First-principles data

Within EAM (force field), intermetallic Pt3Ni7 (Pmm2) (remark: without LO-TO splitting) is found to have an ω_max(Γ) of 289 cm⁻¹.
Within SevenNet-0 (machine-learned potential), Zr2TiNb2N5 (zirconium titanium niobium nitride) (I4mm) (remark: without LO-TO splitting) is found to have an ω_max(Γ) of 608 cm⁻¹.
Within DFT-PBEsol, intermetallic Zr4NiAg (P4/mcc) (remark: without LO-TO splitting) is found to have an ω_max(Γ) of 254 cm⁻¹.
Within PET-OMat-S (machine-learned potential), intermetallic Pd3Au2AgSn6 (C2/m) (remark: without LO-TO splitting) is found to have an ω_max(Γ) of 180 cm⁻¹.